Simulation summary

[HSE06] 3C-SiC in F-43m, Mn on Si's site, 3C polytype, charge -2, spin 5/2, about Td symmetry, nucleus: C with 4 Si at 1.88 to 1.89 Å, 5.66 Å from the atom with the most spin, mean of 4 alike: principal ¹³C hyperfine value (smallest in size) = 0.35 MHz, principal ¹³C hyperfine value (middle in size) = 0.35 MHz, principal ¹³C hyperfine value (largest in size) = 0.61 MHz, core-polarization part of the isotropic ¹³C hyperfine coupling = 0.01 MHz
[HSE06] cubic diamond (carbon), As on a lattice site paired with the C self-interstitial, charge +2, spin 1/2, about Cs symmetry, nucleus: C with 3 C at 1.52 to 1.53 Å and 1 As at 1.81 Å, 4.11 Å from the atom with the most spin: principal ¹³C hyperfine value (smallest in size) = 15.8 MHz, principal ¹³C hyperfine value (middle in size) = 15.9 MHz, principal ¹³C hyperfine value (largest in size) = 30.1 MHz, core-polarization part of the isotropic ¹³C hyperfine coupling = -5.04 MHz